pristine tantalum (110) substrate, surface Ta atom (bonded to H and 10 Ta, and to N of the adsorbate; 0.1 Å above the adsorbate-free surface's top heavy atom) beside the adsorbed product of the step N2H4 → NHNH2* + H* (N2H4 dissociates at a bond to H), coverage 0.81 per nm² by r2SCAN ΔSCF on r2SCAN+rVV10 geometries (remark: the product may have lower forms) → Ta 4f7/2 BE (vs. E_F, one-point calibration to experiment) 22.13 eV, Ta 4f7/2 chemical shift referenced to the substrate's own Ta 4f7/2 line 0.57 eV, Ta 4f7/2 CLS in the initial-state approximation, relative to the substrate peak 0.62 eV, final-state contribution to the Ta 4f7/2 core-level shift relative to the substrate peak -0.05 eV